{"formula": "fluorite-type titanium hydride", "xc": "r2SCAN", "near-Fermi-level density of states (DOS, window half-width ≈ 0.4 eV) [states/eV per atom]": 0.449}
{"formula": "orthorhombic NbMo5PtAg", "sg": "Pmm2, No. 25", "case": "In incorporated on the Ag sublattice (In_Ag), 1 in 4", "xc": "r2SCAN", "substitution energy E_sub [eV]": -1.05}
{"formula": "monoclinic CuSO3", "sg": "C2/m, No. 12", "xc": "SCAN+rVV10", "maximum atom-resolved spin moment [μB]": 0.620}
{"formula": "tetragonal Ir5ZnAl4", "sg": "P4/mmm, No. 123", "case": "(101) surface, 11.7 Å film", "xc": "PET-OMat-S (machine-learned potential)", "specific surface energy [J m-2]": 2.54}
{"formula": "CaAl2SiO6", "sg": "Cc", "case": "Sn substituting for Al (6-fold site), 1 in 8", "xc": "r2SCAN", "substitution energy E_sub [eV]": 6.03}
{"formula": "tetragonal Cu2SiTe4", "sg": "I-42m, No. 121", "case": "neutral Si vacancy defect (Vac_Si), 35-atom cell", "xc": "r2SCAN+SOC", "near-Fermi-level density of states (DOS, window half-width ≈ 0.4 eV) [states/eV per atom]": 0.622}
{"formula": "wolframite-type gallium niobate", "xc": "HSE06", "calculated minimum direct band gap [eV]": 4.897}
{"formula": "Rb4NiO4", "sg": "C2/m", "case": "(010) surface, 12.7 Å film", "xc": "HSE06", "remark": "doubtful: this k-mesh is coarse for a metal", "ionization potential [eV]": 4.37}
{"formula": "rhombohedral Pt2PdNi4", "sg": "R3m, No. 160", "xc": "r2SCAN+rVV10", "magnetic moment [μ_B/atom]": 0.62}
{"formula": "tetragonal Sc3Pd2Zn", "sg": "P4/mmm, No. 123", "case": "(110) surface, 9.3 Å film", "xc": "HSEsol", "work function Φ [eV]": 3.62}
{"formula": "hexagonal Ti3Pd3Ge2Si", "sg": "P-62m, No. 189", "case": "(10-10) surface, 22.6 Å film", "xc": "PBEsol", "near-Fermi-level density of states (DOS, window half-width ≈ 0.2 eV) [states/eV per atom]": 0.709}
{"formula": "monoclinic PdGeSe4", "sg": "P2/m, No. 10", "xc": "PET-MAD-S 1.6 (machine-learned potential)", "remark": "doubtful: it includes the strain energy of another functional's geometry", "E_f [eV/atom]": -0.21}
{"formula": "tetragonal CoPt9Sn2", "sg": "P4/mmm, No. 123", "case": "neutral Pt-on-Sn antisite (Pt_Sn), 24-atom cell", "xc": "r2SCAN", "remark": "not the ground state", "near-Fermi-level density of states (DOS, window half-width ≈ 0.4 eV) [states/eV per atom]": 0.798, "near-E_F spin polarization [%]": -3.36, "maximum atom-resolved spin moment [μB]": 2.424}
{"formula": "monoclinic Zr8CN2", "sg": "C2/m, No. 12", "case": "(001) surface, 14.6 Å film", "xc": "PET-OMAD-S (machine-learned potential)", "specific surface energy [J m-2]": 1.31}
{"formula": "tetragonal Sn2Si3C2Ge3", "sg": "I-4m2, No. 119", "case": "(100) surface, 5.6 Å film", "xc": "HSE06", "calculated E_g [eV]": 0.00}
{"formula": "cubic TiAuAl", "sg": "F-43m, No. 216", "case": "Pb incorporated on the Al sublattice (Pb_Al), 1 in 8", "xc": "PBEsol", "calculated maximum gap around the Fermi energy [eV]": 0.665, "calculated HOMO-LUMO energy gap ΔE_HL [eV]": 0.000}